Computed values

Crystal & Space group & Functional & Density [g/cm³] & Mean distance to the nearest neighbour [Å] & Lattice constant a [Å] & Lattice constant b [Å] & Lattice constant c [Å] & Β of the conventional cell [°] & measured \\
\hline
SrC₂ (strontium acetylide) & C2/m & HSE06 & 3.184 & 1.751 & 7.634 & 4.100 & 7.810 & 107.7 & SrC2 (I4/mmm): density 3.19 g/cm³ (pycnometry) \\